Computed values

ZnMo6Te6 (space group C2) by HSE06 hybrid DFT -> calculated bandgap 0.00 eV